r²SCAN+rVV10 gives potassium scandium telluride (KScTe2) [R-3m] an energy to give off solid Te of 2.71 eV per Te atom and a mass that the first step gives off as Te of 37.6 %.